Calculated properties

Calculations on HfPdSi [#189] with DFT-PBEsol yield a DOS near E_F (about ±0.2 eV) of 0.389 states/eV per atom, a shear modulus (VRH average) of 85.30 GPa, a VRH Young's modulus of 221.2 GPa, an elastic stiffness coefficient c11 of 275.9 GPa, an elastic stiffness coefficient c12 of 125.3 GPa and an elastic stiffness coefficient c13 of 141.9 GPa. With PBEsol+SOC, we obtain for CoMn2Zn [#216] (remark: doubtful) a DOS near E_F (about ±0.2 eV) of 0.786 states/eV per atom, a largest local magnetic moment (spin contribution) of 2.650 μB and a largest magnitude of the atomic orbital moment μ_L of 0.031 μB. With DFT-r2SCAN, we obtain for the (100) surface of NbW2Mo4 [Fmmm] (6.3 Å film) a DOS near E_F (about ±0.2 eV) of 0.936 states/eV per atom. With DFT-r2SCAN, we obtain for the (010) surface of Sc3Zn4Al2 [C2/m] (6.5 Å film) a DOS near E_F (about ±0.2 eV) of 0.737 states/eV per atom. With optPBE-vdW, we obtain for Co2NiSe4 [#12] a DOS near E_F (about ±0.2 eV) of 0.609 states/eV per atom. Calculations on the (001) face of Pd4W [#87] (t_film = 3.8 Å) with DFT-HSE06 yield a DOS near E_F (about ±0.2 eV) of 0.694 states/eV per atom. Calculations on the (311) face of Cu3Sn [#221] (t_film = 10.3 Å) with DFT-PBEsol yield a DOS near E_F (about ±0.2 eV) of 0.335 states/eV per atom. With MS1, we obtain for SrCa2Au3 [P4/mmm] a DOS near E_F (about ±0.2 eV) of 0.650 states/eV per atom. Calculations on the (001) surface of CrFe2Pd8 [C2/m] (11.6 Å film) with DFT-r2SCAN (remark: not the ground state) yield a DOS near E_F (about ±0.2 eV) of 0.799 states/eV per atom, a spin polarization near the Fermi level of -6.34 % and a largest local magnetic moment (spin contribution) of 3.601 μB. With DFT-PBEsol, we obtain for the (100) face of Ca2Zn3 [#127] (t_film = 14.1 Å) (remark: doubtful) a DOS near E_F (about ±0.2 eV) of 0.671 states/eV per atom. With DFT-HSE06, we obtain for the (10-10) face of Sc6SiSn2 [#189] (t_film = 6.6 Å) a DOS near E_F (about ±0.2 eV) of 0.946 states/eV per atom. With DFT-HSE06, we obtain for As2LaMg2 [#164] a DOS near E_F (about ±0.2 eV) of 0.299 states/eV per atom. Calculations on CaBe2Ge2-type Pd2Sb2Sr with DFT-r2SCAN yield a DOS near E_F (about ±0.2 eV) of 0.437 states/eV per atom. Calculations on a (010) slab of Cr2O3 (around 8 angstroms thick, outermost chromium swapped out for vanadium) with DFT-PBEsol yield a DOS near E_F (about ±0.2 eV) of 0.524 states/eV per atom, a spin polarization near the Fermi level of 56.28 % and a largest local magnetic moment (spin contribution) of 2.396 μB. With DFT-r2SCAN, we obtain for a (101) slab of Ru2Ta3W (film thickness ~9 Å, {310}-oriented with respect to the parent cubic axes, Co in place of the outermost Ru) a DOS near E_F (about ±0.2 eV) of 0.774 states/eV per atom, a spin polarization near the Fermi level of 3.40 % and a largest local magnetic moment (spin contribution) of 1.480 μB. Calculations on CuTa [#129] with r2SCAN+SOC yield a DOS near E_F (about ±0.2 eV) of 0.734 states/eV per atom and an avg. Fermi velocity v_F of 4.521 10⁵ m/s. Calculations on the (101) face of Hf5Ru4V [#123] (t_film = 12.6 Å) with vdW-DF (remark: not the ground state; doubtful) yield a DOS near E_F (about ±0.2 eV) of 0.638 states/eV per atom. With r2SCAN+D3(BJ)-ATM, we obtain for the (101) surface of Rh5AgIn4 [P4/mmm] (6.2 Å film) a DOS near E_F (about ±0.2 eV) of 0.630 states/eV per atom. Calculations on a (100) slab of Au4Cu5Zn (about 13 Å thick, orientation given in the ordered crystal's axes, with mercury in place of the outermost gold) with r2SCAN-L (remark: doubtful) yield a DOS near E_F (about ±0.2 eV) of 0.259 states/eV per atom. With DFT-PBEsol, we obtain for the (10-10) face of Au5CuSn6 [#162] (t_film = 12.9 Å) a DOS near E_F (about ±0.2 eV) of 0.426 states/eV per atom. Calculations on the (10-10) face of Au3Bi5Sb [#157] (t_film = 11.7 Å) with DFT-HSE06 yield a DOS near E_F (about ±0.2 eV) of 0.411 states/eV per atom. With DFT (LDA), we obtain for the (001) face of IrNb8 [#69] (t_film = 13.7 Å) a DOS near E_F (about ±0.2 eV) of 0.955 states/eV per atom. Calculations on a two-dimensional (2D) nanosheet of Nb2Te6Zr [#12] (thickness of 2 layers) with optB86b-vdW (remark: doubtful: the cells may differ in a second way, such as a distortion that only some of them made, so their differences needn't come from the stated change) yield a DOS near E_F (about ±0.2 eV) of 0.699 states/eV per atom. With DFT-r2SCAN, we obtain for MoCo3 [Pmmn] a DOS near E_F (about ±0.2 eV) of 0.638 states/eV per atom, a spin polarization near the Fermi level of -9.80 % and a largest local magnetic moment (spin contribution) of 1.329 μB. With PBEsol+SOC, we obtain for the (110) face of FeRuScZr [#216] (t_film = 4.5 Å) a DOS near E_F (about ±0.2 eV) of 1.577 states/eV per atom, a largest local magnetic moment (spin contribution) of 1.888 μB and a largest magnitude of the atomic orbital moment μ_L of 0.097 μB. Calculations on the (001) surface of MoRu6 [C2/m] (11.9 Å film) with DFT-HSE06 yield a DOS near E_F (about ±0.2 eV) of 0.813 states/eV per atom. With DFT-HSE06, we obtain for the (101) face of Al5Co2Ni2Rh [#123] (t_film = 5.6 Å) a DOS near E_F (about ±0.2 eV) of 0.268 states/eV per atom, a spin polarization near the Fermi level of 11.89 % and a largest local magnetic moment (spin contribution) of 1.848 μB. Calculations on a (010) slab of C5Ti3V2 (around 8 angstroms thick, outermost titanium swapped out for chromium) with DFT-r2SCAN yield a DOS near E_F (about ±0.2 eV) of 0.448 states/eV per atom and a spin polarization near the Fermi level of 44.90 %. With BEEF-vdW, we obtain for the (100) face of CaIrTa [#129] (t_film = 8.9 Å) a DOS near E_F (about ±0.2 eV) of 1.098 states/eV per atom. With DFT-HSE06, we obtain for the (001) surface of TaNbWMo3 [P21/m] (8.5 Å film) a DOS near E_F (about ±0.2 eV) of 0.728 states/eV per atom. With HSEsol, we obtain for the (010) surface of Zr2Mo3Ge4 [P21/c] (10.2 Å film) a DOS near E_F (about ±0.2 eV) of 0.401 states/eV per atom. Calculations on a (10-10) slab of Pt2RuSc3 (film thickness ~12 Å, {211}-oriented with respect to the parent cubic axes, Cu in place of the outermost Pt) with MS1 (remark: doubtful) yield a DOS near E_F (about ±0.2 eV) of 0.526 states/eV per atom.